First-principles data

crystal  system  functional  remark  result
amorphous WO₃ with an OH density of 4.1 nm⁻², as a model of native W oxide  reaction Ru(cymene)(chd) → C16H21Ru* + H* (by C-H scission; Ru(cymene)(chd) = (1,3-cyclohexadiene)(p-cymene)ruthenium), 1.46 nm² supercell  HSE06-D3(BJ)//r2SCAN+rVV10  r2SCAN+rVV10 missed its lab check on barriers; a lower path may exist; its electronic state is in doubt; one patch of a glass that a learned potential made  transition-state energy (relative to the separated reactants) 0.26 eV
electron-impact dissociative attachment of ZrOF₂ gas forming ZrOF and F⁻  -  CCSD(T)//ωB97X-D3(BJ)  not checked against measurements  thermochemical threshold energy at 0 K 3.17 eV